DFT results

crystal; symmetry; case; functional; result
La2YAlO6; Pm, no. 6; -; DFT (PBE); mean distance from the Al site to its 5 nearest neighbours 1.933 Å
ordered PdSe0.5S1.5; Pc, no. 7; +1.6% biaxial strain in (001), no Poisson relaxation; TPSS; density of states within about 0.4 eV of the Fermi level 0.162 states/eV per atom